Computed values

Hg<sub>4</sub>Te<sub>2</sub>SeS (I-42m, No. 121) / r²SCAN+rVV10 / density: 7.85 g/cc
Sr2(O2)F2 (C2/m) / r2SCAN meta-GGA / a-axis hole effective mass: 1.6 mₑ / m<sub>h</sub>* along b: 2.7 mₑ
Tl<sub>2</sub>ScSbTe<sub>4</sub> (P2/m, No. 10) / r²SCAN+rVV10 / C<sub>11</sub>: 72.5 GPa / C<sub>12</sub>: 18.7 GPa / C<sub>13</sub>: 28.0 GPa / C<sub>22</sub>: 70.7 GPa / C<sub>23</sub>: 26.9 GPa / C<sub>33</sub>: 53.3 GPa
Co<sub>2</sub>NiGe (P4/mmm, No. 123) / r2SCAN meta-GGA / spectral reflectance R(λ) at 450 nm: 62 % / spectral reflectance R(λ) at 550 nm: 61 % / spectral reflectance R(λ) at 633 nm: 64 % / spectral reflectance R(λ) at 650 nm: 64 %
EuY<sub>2</sub>Se<sub>4</sub> (Pnma, No. 62) / r²SCAN+rVV10 / B/G: 1.90 / speed of sound (longitudinal): 4.06 km s⁻¹ / transverse acoustic velocity: 2.26 km s⁻¹ / mean acoustic wave velocity: 2.51 km s⁻¹ / T<sub>D</sub>: 250 K / minimal lattice thermal conductivity (k<sub>min</sub>): 0.53 W m⁻¹ K⁻¹
BiRe<sub>2</sub>O<sub>6</sub> (C2/c, No. 15) / r2SCAN meta-GGA / heat of formation: -1.61 eV per atom
RbLiThS3 (Cmcm) / r²SCAN+rVV10 shifted to the HSE06 gap / refractive index at 589 nm for light polarized along a: 2.33 / refractive index along the b axis at 589 nm: 2.14 / refractive index for 589 nm light polarised parallel to the c-axis: 2.27
C<sub>19</sub>H<sub>31</sub>ClN<sub>2</sub>O (P1, No. 1) / r²SCAN+rVV10 / theoretical E<sub>g</sub>: 4.61 eV